Calculated properties

CdAlBiTe (space group R3m) by GW (G0W0 from r²SCAN) => calculated band gap 0.79 eV
trigonal Ti$_{2}$HfSr$_{3}$O$_{9}$ (space group P-3m1, #164) by r²SCAN => elastic constant C$_{11}$ 331 GPa, elastic constant C$_{12}$ 107 GPa, elastic constant C$_{13}$ 112 GPa, elastic constant C$_{33}$ 316 GPa, elastic constant C$_{44}$ 120 GPa, elastic constant C$_{14}$ -8.6 GPa
triclinic C$_{7}$H$_{9}$LiO$_{9}$S (space group P-1, #2) by r²SCAN+rVV10 => elastic constant C$_{44}$ 21.5 GPa, elastic constant C$_{55}$ 5.9 GPa, elastic constant C$_{66}$ 5.3 GPa, elastic constant C$_{14}$ 7.2 GPa, elastic constant C$_{15}$ -2.5 GPa, elastic constant C$_{16}$ -2.2 GPa
monoclinic C$_{10}$H$_{6}$O$_{2}$S$_{2}$ (space group P2$_{1}$/c, #14) by r²SCAN+rVV10 => average volume of carbon atoms by Bader partitioning 10.3 Å^3, average volume of hydrogen atoms by Bader partitioning 6.1 Å^3, average volume of oxygen atoms by Bader partitioning 17.3 Å^3, average volume of sulfur atoms by Bader partitioning 23.4 Å^3
tetragonal RhLaSb$_{2}$ (space group P4/nmm, #129) by r²SCAN+rVV10 => Rh–Sb nearest-neighbor distance 2.63 Å, shortest Sb–Sb distance 3.11 Å, La–Sb nearest-neighbor distance 3.32 Å
triclinic C$_{11}$H$_{16}$BrClNOPt (space group P-1, #2) by r²SCAN+rVV10 => E above hull 197 meV/atom, atomization energy per atom 4.49 eV per atom, ρ 2.51 g/cm³, SOC-corrected formation energy -0.154 eV per atom
orthorhombic Ti$_{2}$CaO$_{4}$ (space group Cmcm, #63) by r²SCAN+U => average volume of calcium atoms by Bader partitioning 10.8 Å^3, average volume of titanium atoms by Bader partitioning 8.2 Å^3, average volume of oxygen atoms by Bader partitioning 12.6 Å^3
GdAg6O8Cl (space group Fm-3m) by r²SCAN => real part ε$_{1}$ of the complex permittivity for 633 nm light 4.0, ε$_{2}$ at 633 nm 2.7
hexagonal Zn$_{6}$Nb$_{2}$Ti (space group P6/mmm, #191) by r²SCAN (remark: metallic, and in good metals electrons carry most of the heat) => B/G ratio 1.46, compressional wave velocity 5.87 km s⁻¹, shear wave velocity 3.51 km s⁻¹, average sound velocity 3.89 km s⁻¹, characteristic Debye temperature Θ 468 K, lower limit of lattice thermal conductivity 1.2 W m⁻¹ K⁻¹
rhombohedral RhNaSeS (space group R3m, #160) by r²SCAN => Rh–S nearest-neighbor distance 2.43 Å, Rh–Se nearest-neighbor distance 2.49 Å, Na–S nearest-neighbor distance 2.87 Å
IrPt3 (space group P4/nmm) by r²SCAN => R(450 nm) 73 %, R(550 nm) 77 %, R(633 nm) 79 %, R(650 nm) 80 %
tetragonal Tl$_{2}$Rb$_{3}$Cl$_{3}$F$_{2}$ (space group I4/mmm, #139) by HSE06 => calculated minimum direct band gap 5.05 eV, calculated fundamental gap including spin–orbit effects 4.75 eV, calculated direct band gap with SOC 4.88 eV
rhombohedral BeZnTe$_{2}$ (space group R3m, #160) by r²SCAN+rVV10 => formation energy from the elements -0.47 eV per atom
tetragonal AlGaAu$_{2}$Ba (space group I-4m2, #119) by r²SCAN => L* 85, redness (a*) -2, CIELAB b* 6, metric chroma C*$_{ab}$ 6
orthorhombic Fe$_{3}$Nb$_{4}$Si$_{5}$ (space group Amm2, #38) by r²SCAN => formation energy from the elements -0.52 eV per atom
monoclinic GaFe$_{8}$Zn$_{3}$O$_{16}$ (space group Pm, #6) by r²SCAN+U shifted to the HSE06 gap => long-wavelength refractive index 2.27, high-frequency dielectric constant 5.15, real refractive index (589 nm) 2.32, static electronic birefringence 0.100, Δn at 589 nm 0.165, absorption threshold for vertical transitions at α = 1 μm⁻¹ 1.11 eV
tetragonal GaNb$_{5}$Ge$_{2}$ (space group I4/mcm, #140) by r²SCAN => ε″ (interband, 3 eV) 17, ε″ (interband, 5 eV) 11
C8H10MnN4O6 (space group P21/c) by r²SCAN+rVV10 => magnetization M 0.00 μB/atom
orthorhombic RhSbS (space group Pca2$_{1}$, #29) by r²SCAN => ΔE(VB1–VB2) 0.00 eV
Zr6In2ON (space group I4/mmm) by r²SCAN => average volume of zirconium atoms by Bader partitioning 17.3 Å^3, average volume of indium atoms by Bader partitioning 28.6 Å^3, average volume of oxygen atoms by Bader partitioning 10.5 Å^3, average volume of nitrogen atoms by Bader partitioning 12.1 Å^3
orthorhombic Sr$_{3}$As$_{4}$S$_{9}$ (space group Pna2$_{1}$, #33) by r²SCAN => 4s orbital population per As atom (occupied states) 1.8, band center ε_4s − E$_{VBM}$ of occupied As states -10.28 eV, 4p orbital population per As atom (occupied states) 2.7, 3p orbital population per S atom (occupied states) 4.8, band center ε_3p − E$_{VBM}$ of occupied S states -2.50 eV
tetragonal Nb$_{2}$Ta (space group I4/mmm, #139) by r²SCAN => resistivity × MFP, worst axis 5.64 ×10⁻¹⁶ Ω m²
monoclinic RhPdSe$_{4}$ (space group P2/m, #10) by r²SCAN+rVV10 => Rh-site V$_{zz}$ 3.46 ×10²¹ V/m², EFG asymmetry parameter η at the Rh site 0.06
monoclinic SnRhSr$_{2}$O$_{6}$ (space group P2$_{1}$/c, #14) by r²SCAN => 2p orbital population per O atom (occupied states) 5.1, band center ε_2p − E$_{VBM}$ of occupied O states -3.01 eV
Hf6MoAl (space group I4/mmm) by r²SCAN => unscreened Drude plasma frequency ħω_p 2.88 eV, lowest bare plasma energy over all polarisations 2.47 eV, position of the lowest plasmon resonance 17.28 eV, negative of the ratio of the real to the imaginary part of the permittivity at 633 nm 0.02, total solar absorptance of an opaque surface 41 %, luminous transmittance of a 10 nm thick film 21 %
orthorhombic ZnNiMg (space group Imma, #74) by r²SCAN => bulk elastic modulus 107 GPa
orthorhombic AgMg$_{2}$Ac (space group Cmcm, #63) by r²SCAN => ε″ (interband, 0.5 eV) 65, ε″ (interband, 0.75 eV) 49, ε″ (interband, 1 eV) 34, ε″ (interband, 1.25 eV) 33, ε″ (interband, 1.5 eV) 31, ε″ (interband, 2 eV) 22
tetragonal CdRb$_{2}$GeTe$_{4}$ (space group I-42m, #121) by r²SCAN+rVV10 => 4p orbital population per Ge atom (occupied states) 2.4, 5s orbital population per Te atom (occupied states) 1.8, band center ε_5s − E$_{VBM}$ of occupied Te states -10.15 eV, 5p orbital population per Te atom (occupied states) 4.7, band center ε_5p − E$_{VBM}$ of occupied Te states -1.48 eV
tetragonal In$_{5}$YSr$_{4}$ (space group P4/mmm, #123) by r²SCAN => elastic constant C$_{11}$ 48.3 GPa, elastic constant C$_{12}$ 30.8 GPa, elastic constant C$_{13}$ 27.6 GPa, elastic constant C$_{33}$ 49.3 GPa, elastic constant C$_{44}$ 33.6 GPa, elastic constant C$_{66}$ 35.1 GPa
monoclinic SnPb$_{2}$CaBr$_{8}$ (space group P2/m, #10) by r²SCAN+rVV10 shifted to the HSE06 gap => absorption threshold for vertical transitions at α = 1 μm⁻¹ 3.47 eV, calculated E$_{onset}$ − E$_{g}$ 0.36 eV, absorption threshold for vertical transitions at α = 10 μm⁻¹ 3.55 eV, absorption coefficient at 589 nm from direct transitions 0.00 per μm, ideal solar cell efficiency for a 0.5 μm thick absorber with direct absorption only 1.2 %
Ta4GaAl (space group P4/mcc) by r²SCAN => DOS at the Fermi level 0.53 per eV per atom
triclinic C$_{24}$H$_{32}$N$_{4}$O$_{6}$ (space group P-1, #2) by r²SCAN+rVV10 => electron effective mass 3.90 m0